Computed values

At the r2SCAN level, Sn substituting for Ga (SnGa) in monoclinic GaInTe$_3$ (space group P2$_1$/c) (1 in 8) shows a lattice constant a of 7.538 Å, a lattice constant b of 8.198 Å, a lattice constant c of 13.55 Å, a mean distance from the doped site to its 4 nearest neighbours of 2.894 Å and a change in volume per atom of 0.713 %.
According to HSE06, the (010) surface of Gd2Si2O7 (space group P21/c) (11.0 Å film) has an ionization energy of 7.14 eV.